Formula & Symmetry & Functional & Result \\
\hline
Cs$_{2}$Se$_{5}$ & P2$_{1}$2$_{1}$2$_{1}$, No. 19 & r2SCAN+rVV10 & bulk over shear modulus 2.16; longitudinal sound speed 2.24 km/s; transverse sound speed 1.20 km/s; mean sound speed 1.34 km/s; Debye temperature 122 K; minimum lattice thermal conductivity 0.24 W/(m K) \\
PtAg3Au12 & P4/mmm & DFT (r2SCAN) & absorption of a small sphere in water (400 to 700 nm) 30 μm²/μm³; absorption of a small sphere in water (700 to 1350 nm) 2.2 μm²/μm³ \\